Simulation summary

* clean Ru(0001), reaction CH3O3S* + H2O → MeSO3H + OH* at a full inhibitor layer of methanesulfonic acid (bound by MeSO3H → CH3SO3* + ½ H2; 5.7 per nm²), at a gas pressure of 10 Pa, in a 1.57 nm² simulation cell: transition-state theory on optB88-vdW//r²SCAN+rVV10 (remark: r2SCAN+rVV10 missed its lab check on layers' densities and losses; the reference surface relaxed to a lower form; the top comes before the co-reactant splits) activation energy for reaction out of the adsorbed state from the Arrhenius equation at 250 °C 2.54 eV, log k (base 10, k in s⁻¹) for the surface reaction from the adsorbed state at 250 °C -13.7, decadic logarithm of the reverse reaction rate constant, k in s⁻¹, at 250 °C -9.0, lg of the reactive collision probability at the surface at 250 °C -24.5